Simulation summary

Calculations on the etch step (*Si)SiCl3 → *SiCl + SiCl2(g) (SiCl2 leaving; once the site has reacted with 2 HCl) on Si(111) capped by a monolayer of Cl, one on each topmost Si (lateral cell area of 1.15 nm²) with RPBE//r2SCAN+rVV10 (remark: r2SCAN+rVV10 missed its lab check on barriers; includes the strain of a crowded layer) yield a reaction barrier of -0.21 eV, an energy barrier of the back reaction from an intermediate of 0.99 eV and a maximum energy climb along the path through desorption, from any state to a later one of 0.41 eV. With r2SCAN+rVV10, we obtain for the etch step (*O)2(*S)SiF + HF(g) + HF(g) → (*O)2SiF2 + *SH + HF(g) (HF breaking the Si-S back bond, with a second HF as the proton's relay; S in place of one of the site's O neighbours) on α-cristobalite SiO2(101) at a single-silanol coverage of 4.9 groups/nm² (periodic slab with a lateral area of 1.63 nm²) (remark: this method missed its lab check on barriers) an activation energy Ea with respect to the adsorbed reactant state of 1.25 eV, an ETS (relative to separated reactants) of 0.10 eV and a backward activation energy Ea,b (adsorbed products as reference) of 0.61 eV. Calculations on the reaction O-H* + HfCp(NMe2)3 → O-Hf(C5H5)(NMe2)2* + HNMe2 (HfCp(NMe2)3 = (cyclopentadienyl)tris(dimethylamido)hafnium) on non-crystalline HfO2 with 6.7 surface OH groups per square nanometer (lateral cell area: 1.19 nm²) with ωB97M-V//r2SCAN+rVV10 (remark: r2SCAN+rVV10 missed its lab check on barriers; a lower path may exist; includes a rearrangement of the surface; one patch of a glass that a learned potential made) yield a reaction barrier from the adsorbed state of 0.07 eV. With HSE06-D3(BJ)//r2SCAN+rVV10 with a CCSD(T) cluster correction, we obtain for the etch step (*Ge)(*GeH)(*Si)Si(OH) + HCl(g) → (*Ge)(*GeH)(*Si)SiCl + H2O(g) (HCl replacing OH) on Si0.5Ge0.5(100), with OH on each dimer's Si and H on its Ge, on alternate sides of the row (at the Si that starts bonded to O at 1.66, Si at 2.36, Ge at 2.40 and Ge at 2.47 Å, whose 1.66 Å bond breaks, 1.22 nm² cell) (remark: r2SCAN+rVV10 missed its lab check on barriers; one random arrangement of the alloy) an activation energy Ea with respect to the adsorbed reactant state of 0.95 eV, an ETS (relative to separated reactants) of 0.54 eV and a backward activation energy Ea,b (adsorbed products as reference) of 1.14 eV.